Heusler AlCo2Ta, (001)-plane biaxial strain: -1.5% by PBEsol -> lowest optical phonon at the zone centre (negative if imaginary) 199.1 cm⁻¹
cubic In3HfN4 in Pm-3m, (110)-plane biaxial strain: +0.8% by r²SCAN -> density 9.339 g/cm³, mean distance to the nearest neighbour 2.337 Å, shortest distance from In to its first shell of neighbours 2.337 Å, longest distance from In to its first shell of neighbours 2.356 Å, strain normal to the (110) plane -0.784 %
Cd3MgS2Te2 in P3m1, at 6 GPa by r2SCAN0 -> calculated band gap 1.96 eV
TaVRh2 in P4/mmm by r²SCAN -> lattice constant a 2.787 Å, lattice constant c 3.742 Å, density 12.50 g/cm³, mean distance to the nearest neighbour 2.717 Å, mean distance from V to its 12 nearest neighbours 2.741 Å, mean distance from Ta to its 12 nearest neighbours 2.741 Å
hexagonal SrCsCO3F in P-6m2, (11-20)-plane biaxial strain: -0.75% by r²SCAN -> volume 17.4 Å³/atom
rhombohedral strontium nitride bromide (Sr2NBr) in R3m, constrained to the Ca2NBr lattice by LDA -> calculated band gap 1.76 eV
GaInP2 in C2/m by PBEsol (remark: doubtful) -> static dielectric constant 14.9
orthorhombic CrSc5 in Cmmm by PBEsol (remark: not the ground state) -> density of states within about 0.2 eV of the Fermi level 1.498 states/eV per atom, spin polarisation near the Fermi level -20.82 %, shear modulus (Hill average) 33.62 GPa, Young's modulus (Hill average) 85.45 GPa, largest spin moment on one atom 2.782 μB, Poisson's ratio (Hill average) 0.271